Crystal & Space group & Case & Method & E_vac − E_CBM [eV] \\
\hline
FeBi2F8 & No. 12 & (010) face, thickness t = 11.0 Å & DFT (r2SCAN) & 3.24 \\